First-principles data

| Crystal | Symmetry | Functional | Density [g/cm^3] | E_compound − E_competing phases [meV per atom] | Cohesion energy [eV per atom] |
|---|---|---|---|---|---|
| Li₂VO₃Cl | P2₁/m | r²SCAN+rVV10 | 2.69 | 27 | 4.98 |